Calculated properties

gas-phase dissociative ionization e⁻ + GeH2(iPr) → GeH2 + iPr⁺ + 2 e⁻ / PBE0-D3(BJ)//ωB97X-D3(BJ) (remark: not checked against measurements) / thermochemical reaction threshold ΔE(0 K) 9.26 eV
reaction CCl₂BrI(g) + e⁻ → CCl₂I(g) + Br⁻(g) / B2GP-PLYP-D3(BJ)//ωB97X-D3(BJ) (remark: not checked against measurements) / thermochemical reaction threshold ΔE(0 K) -1.04 eV
the gas-phase dissociative ionization e⁻ + MoCpMe(CO)3 → MoMe(CO)3 + Cp⁺ + 2 e⁻ / PBE0-D3(BJ)//ωB97X-D3(BJ) (remark: not checked against measurements) / thermochemical reaction threshold ΔE(0 K) 12.27 eV
gas-phase EI fragmentation pathway NHCl₂ + e⁻ → NHCl + Cl⁺ + 2e⁻ / CCSD(T)//ωB97X-D3(BJ) (remark: not checked against measurements) / thermochemical reaction threshold ΔE(0 K) 14.87 eV